## InGaZnO4 (amorphous, low density, 5.24 g/cm³), In atom (bonded to 5 O at 2.03 to 2.25 Å), defect-free, melt-quenched sample 7
LAK on r2SCAN geometries results
remark: such values missed their lab check, which had only other elements; a learned potential made the glass
¹¹⁵In nuclear quadrupole coupling constant (C_Q): -258 MHz